Calculated properties

ruthenium silicide (Ru2Si) [No. 62], Ru excess of 0.2 at.% by PBEsol + dilute-defect thermodynamics (remark: the same calculation in r2SCAN missed its lab check on diffusion in compounds) -> effective diffusion activation energy along [100] at 300 °C, Ru vacancy mechanism, sum of formation and migration energies 3.95 eV, effective diffusion activation energy along [100] at 300 °C, Si vacancy mechanism, sum of formation and migration energies 4.54 eV